Computed values

1. SiC in F-43m, interstitial C at the C core of the Lomer edge dislocation, Burgers vector 1/2⟨110⟩, line along ⟨110⟩, glide plane (001), core structure: 5/7 ring, one defect per 12.3 Å of line: HSE06 on r2SCAN geometries (remark: the same calculation in r2SCAN missed its lab check in Si; may be much too strong, as the cell's other dislocations add to the shear; the crystal between the cell's cores is strongly sheared) binding energy to the dislocation (positive if they attract, charge +1) 2.77 eV, binding energy to the dislocation (positive if they attract, charge +2) 2.78 eV, binding energy to the dislocation (positive if they attract, charge 0) 3.24 eV
2. elemental silicon (Si) in Fd-3m, interstitial Zr at the full screw dislocation core, Burgers vector 1/2⟨110⟩, line along ⟨110⟩, core structure: glide set, reconstructed with a double period, one defect per 15.4 Å of line: DFT-r2SCAN (remark: this method missed its lab check) binding energy to the dislocation (positive if they attract, Fermi level at mid-gap, charge 0 at the core and +1 in the bulk) 1.73 eV, binding energy to the dislocation (positive if they attract, charge +1) 1.51 eV, binding energy to the dislocation (positive if they attract, charge 0) 1.98 eV
3. aluminium arsenide (AlAs) in F-43m, substitutional Be on the Al site at the As-core 30° Shockley partial, Burgers vector 1/6⟨112⟩, line along ⟨110⟩, glide plane (111), core structure: glide set, with its core atoms paired along the line, one defect per 16.1 Å of line: dielectric-dependent r2SCAN hybrid on r2SCAN geometries (remark: the same calculation in r2SCAN missed its lab check in Si; includes the potential of a charged line, which depends on the cell) binding energy to the dislocation (positive if they attract, charge -1) 0.32 eV
4. gallium(III) arsenide (GaAs) in F-43m, P replacing As at a full screw dislocation, Burgers vector 1/2⟨110⟩, line along ⟨110⟩, core structure: glide set, reconstructed with a double period, one defect per 16.0 Å of line: DFT-r2SCAN (remark: this method missed its lab check in Si) binding energy to the dislocation (positive if they attract, charge 0) 0.05 eV
5. tantalum metal (Ta) in Im-3m, Ta_i at the 71° mixed 1/2⟨111⟩ dislocation, Burgers vector b = 1/2⟨111⟩, ξ = ⟨111⟩, glide on (110), linear defect density of 1 per 8.5 Å: RPBE on PBEsol geometries (remark: the same calculation in r2SCAN missed its lab check; may not be converged with the cell's size) binding energy to the dislocation (positive if they attract) 3.85 eV
6. InP in F-43m, Cu on In's site at the P core of the perfect 60° dislocation, Burgers vector 1/2⟨110⟩, line along ⟨110⟩, glide plane (111), core structure: glide set, with a 5/7 ring and a single period, one defect per 16.7 Å of line: HSE06 on r2SCAN geometries (remark: the same calculation in r2SCAN missed its lab check in Si; the core shifts or is rebuilt, so it depends on the defects' spacing; includes the potential of a charged line, which depends on the cell) binding energy to the dislocation (positive if they attract, Fermi level 63% of the way up the gap, charge +2 at the core and -2 in the bulk) 1.64 eV
7. gallium(III) nitride (GaN) in P6_3mc, substitutional F on the N site at a mixed-type threading dislocation with b = a + c, b = 1/3⟨11-23⟩, line direction [0001], slip plane (1-100), lowest-energy core found, one defect every 10.4 Å along the line: HSE06 on r2SCAN geometries (remark: the same calculation in r2SCAN missed its lab check in Si; may not be converged with the cell's size) binding energy to the dislocation (positive if they attract, charge +2) 2.62 eV, binding energy to the dislocation (positive if they attract, charge 0) 4.39 eV
8. germanium (Ge) in Fd-3m, Cr replacing Ge at a full screw dislocation, Burgers vector 1/2⟨110⟩, line along ⟨110⟩, core structure: glide set, reconstructed with a double period, one defect per 16.1 Å of line: DFT-r2SCAN (remark: this method missed its lab check in Si; the clean dislocation would itself be charged) binding energy to the dislocation (positive if they attract, charge -1) 1.19 eV
9. gallium(III) phosphide (GaP) in F-43m, P-site C in the core of the 30° P-core Shockley partial, Burgers vector 1/6⟨112⟩, line along ⟨110⟩, glide plane (111), core structure: glide set, with its core atoms paired along the line, one defect per 15.4 Å of line: HSE06 on r2SCAN geometries (remark: the same calculation in r2SCAN missed its lab check in Si; includes the potential of a charged line, which depends on the cell) binding energy to the dislocation (positive if they attract, Fermi level 0.36 eV above the valence band) 0.51 eV, binding energy to the dislocation (positive if they attract, Fermi level 1.34 eV above the valence band) 0.51 eV
10. Nb in Im-3m, Ar on Nb's site at the 1/2⟨111⟩ edge dislocation, Burgers vector 1/2⟨111⟩, line along ⟨112⟩, glide plane (110), one defect per 8.0 Å of line: DFT-PBEsol (remark: the same calculation in r2SCAN missed its lab check in other metals) binding energy to the dislocation (positive if they attract) 1.02 eV